Calculated properties

| Formula | Space group | Case | Theory | Result | measured |
|---|---|---|---|---|---|
| skutterudite IrSb3 | - | - | DFT-PBE | D_calc 8.948 g/cm^3; mean NN distance 2.652 Å; unit cell dimension a 9.389 Å; average distance from the Ir site to its 6 nearest neighbors 2.652 Å | density = 9.35 g/cm³ (skutterudite, 298 K, X-ray density), a = 9.253 Å (skutterudite, 298 K) |
| InGaSeTe | P3m1 | - | DFT-PBEsol | D_calc 5.396 g/cm^3; mean NN distance 2.749 Å; unit cell dimension a 4.867 Å; c-axis length 5.865 Å; average distance from the In site to its 4 nearest neighbors 2.839 Å | - |
| Ba2CoTaO6 | P4/mmm | - | DFT-PBE | D_calc 7.452 g/cm^3; mean NN distance 2.151 Å; unit cell dimension a 4.008 Å; c-axis length 8.470 Å; average distance from the Co site to its 6 nearest neighbors 2.087 Å | - |
| LaIr3GeSi | P6/mmm | - | DFT-PBEsol | D_calc 13.31 g/cm^3; mean NN distance 2.577 Å; unit cell dimension a 5.600 Å; c-axis length 7.497 Å | - |
| HgZnTe2 | R3m | - | DFT-PBE | D_calc 6.533 g/cm^3; mean NN distance 2.733 Å | - |
| Al6Se5S | Cm | - | r2SCAN+D3(BJ) | D_calc 3.347 g/cm^3; mean NN distance 2.406 Å; unit cell dimension a 19.26 Å; cell parameter along the b axis 3.709 Å; c-axis length 9.226 Å; β (conventional cell) 117.6 ° | - |
| YAlO3 | R32 | - | DFT-PBEsol | D_calc 4.811 g/cm^3; mean NN distance 1.993 Å; unit cell dimension a 5.255 Å; c-axis length 28.38 Å; average distance from the Y site to its 6 nearest neighbors 2.245 Å | YAlO3 (perovskite, Pnma): density = 5.35 g/cm³ (from unit-cell volume) |
| GaNbSe2Te2 | P-6m2 | - | r2SCAN+D3(BJ) | D_calc 6.653 g/cm^3; mean NN distance 2.701 Å; unit cell dimension a 3.654 Å; c-axis length 12.43 Å; average distance from the Ga site to its 6 nearest neighbors 2.612 Å | - |
| BaSrMgO3 | Imm2 | - | DFT-PBEsol | D_calc 5.046 g/cm^3; mean NN distance 2.222 Å; unit cell dimension a 3.618 Å; cell parameter along the b axis 4.063 Å; c-axis length 13.31 Å; average distance from the Mg site to its 4 nearest neighbors 2.039 Å | - |
| LaPb2TaO6 | R-3 | R-3 order with 64% unlike pairs | DFT-PBE | D_calc 8.512 g/cm^3; mean NN distance 2.149 Å; unit cell dimension a 6.230 Å; c-axis length 28.91 Å | - |
| HfPd4AuZn2 | R-3m | - | DFT-PBE | D_calc 12.00 g/cm^3; mean NN distance 2.705 Å; unit cell dimension a 4.491 Å; c-axis length 22.14 Å; average distance from the Hf site to its 8 nearest neighbors 2.720 Å | - |
| BePbS2 | P4/mmm | - | DFT-PBE | D_calc 5.540 g/cm^3; mean NN distance 2.740 Å; unit cell dimension a 3.916 Å; c-axis length 5.479 Å; average distance from the Be site to its 6 nearest neighbors 2.759 Å | - |
| LiGaC | P6_3/mmc | - | DFT-PBE | D_calc 3.900 g/cm^3; mean NN distance 2.218 Å; unit cell dimension a 3.407 Å; c-axis length 7.511 Å; average distance from the Ga site to its 3 nearest neighbors 1.967 Å | - |
| Zn2BiBr | P3m1 | - | PBE+D3(BJ) | D_calc 5.708 g/cm^3; mean NN distance 2.681 Å; unit cell dimension a 4.536 Å; c-axis length 6.853 Å; average distance from the Bi site to its 4 nearest neighbors 2.638 Å | - |
| WC-type TaAs | - | - | DFT-PBEsol | D_calc 12.45 g/cm^3; mean NN distance 2.606 Å; unit cell dimension a 3.374 Å; c-axis length 3.460 Å; average distance from the As site to its 6 nearest neighbors 2.606 Å | - |
| W4GaSe8 | F-43m | - | DFT-PBE | D_calc 8.798 g/cm^3; mean NN distance 2.476 Å; unit cell dimension a 10.28 Å; mean distance between the Se site and its first-shell neighbors 2.598 Å | - |